crystal & functional & remark & result \\
\hline
*CH$_2$CCH$_2$ + *O → *CH$_2$CCH + *OH on Ru(10$\bar{1}$1) & harmonic transition-state theory on RPBE//rev-vdW-DF2 & - & log10 of the forward rate constant in s⁻¹ (200 °C, per site at unit coverages) 1.2; log10 of the forward rate constant in s⁻¹ (300 °C, per site at unit coverages) 3.3; log10 of the forward rate constant in s⁻¹ (400 °C, per site at unit coverages) 4.7; log10 of the backward rate constant in s⁻¹ (300 °C, per site at unit coverages) 4.2 \\
dissociation of adsorbed SiCl$_3$CH$_3$ into adsorbed SiCl$_2$CH$_3$ and adsorbed Cl on the Ru/Si-terminated (110) surface of CsCl-type RuSi & harmonic transition-state theory on rev-vdW-DF2 & this method missed its lab check on barriers; DFT didn't follow the whole path & log10 of the forward rate constant in s⁻¹ (200 °C) 5.0; log10 of the forward rate constant in s⁻¹ (300 °C) 6.2; log10 of the forward rate constant in s⁻¹ (400 °C) 7.1; log10 of the backward rate constant in s⁻¹ (300 °C, per site at unit coverages) -0.9; log10 of the reaction probability per collision from the gas (300 °C) -6.1 \\
O-transfer step from adsorbed CH$_3$CCC(CH$_3$)O to the Mo(110) surface, CH$_3$CCC(CH$_3$)O* → CH$_3$CCCCH$_3$* + O* & harmonic transition-state theory on rev-vdW-DF2 & this method missed its lab check on barriers & log10 of the forward rate constant in s⁻¹ (200 °C) 10.9; log10 of the forward rate constant in s⁻¹ (300 °C) 11.3; log10 of the forward rate constant in s⁻¹ (400 °C) 11.5; log10 of the backward rate constant in s⁻¹ (300 °C, per site at unit coverages) -1.8; log10 of the reaction probability per collision from the gas (300 °C) 0.0 \\
reaction HF* + O* → OH* + F* on Al-terminated θ-CuAl2(001) & harmonic transition-state theory on r2SCAN+rVV10//rev-vdW-DF2 & the same calculation in rev-vdW-DF2 missed its lab check on barriers; a lower minimum lies just before the saddle & log10 of the forward rate constant in s⁻¹ (200 °C, per site at unit coverages) 5.1; log10 of the forward rate constant in s⁻¹ (300 °C, per site at unit coverages) 6.3; log10 of the forward rate constant in s⁻¹ (400 °C, per site at unit coverages) 7.1 \\